Simulation summary

RbBaCoH6 [F-43m]; r2SCAN; volume 14.0 Å^3/atom
HfZrNi10 [Pmmm, orthorhombic]; r2SCAN; volume 12.4 Å^3/atom